Computed values

Within r2SCAN+rVV10, a 5-layer MoSe2 multilayer stacked AbA BcB CaC AbA CaC from the bottom up (stacking sequence read from the bottom up, capital letters denote anions) (remark: not checked against measurements) is found to have a layer-layer binding energy per vdW interface of 21.74 meV Å⁻². AbbA BccB → AbbA CaaC sliding of GaSe-type Ga2SeTe (Te-Ga-Ga-Se from the bottom) on GaSe-type Ga2SeTe (Se-Ga-Ga-Te from the bottom) (stacking sequence read from the bottom up, capital letters denote anions) was studied in rev-vdW-DF2 (remark: not checked against measurements; sensitive to the choice of valence shells), where its interlayer adhesion energy equals 16.34 meV Å⁻², its interlayer sliding barrier equals 17.57 meV per unit cell, its areal sliding energy barrier equals 1.304 meV Å⁻² and its maximum interlayer shear stress equals 289 MPa. Within rev-vdW-DF2, a stack of α-In2Se3 (fourfold side down), α-In2Se3 (fourfold side down) and α-In2Se3 (fourfold side up) (bottom to top) in AbBcA BaAcB AcBbA stacking (stacking sequence read from the bottom up, capital letters denote anions) (remark: not checked against measurements; rough, as the gap is nearly or fully closed; sensitive to the choice of valence shells) is found to have a layer-layer binding energy per vdW interface of 17.50 meV Å⁻². Within optB86b-vdW, a 5-layer stack of WS2 in AbA CaC BcB CbC BaB stacking (sites lettered from the bottom, anions in capitals) (remark: not checked against measurements; this method probably binds layers somewhat too strongly) is found to have a layer-layer binding energy per vdW interface of 25.17 meV Å⁻². Within optB86b-vdW, a 5-layer stack of MoS2 in AbA BcB CbC BaB AbA stacking (stacking sequence read from the bottom up, capital letters denote anions) (remark: not checked against measurements; this method probably binds layers somewhat too strongly) is found to have a layer-layer binding energy per vdW interface of 25.29 meV Å⁻².